Simulation summary

According to HSE12s, a sheet of TaSn3S2Se6 (space group P2/m) (2 layers) has a calculated band gap of 0.0 eV.